Crystal, System, Theory, Remark, Bond dissociation energy at 0 K [eV]
gas-phase dissociation IrCp(py) → IrCp + pyridine, py: pyridine, PBE0-D3(BJ)//ωB97X-D3(BJ), not checked against measurements, 3.61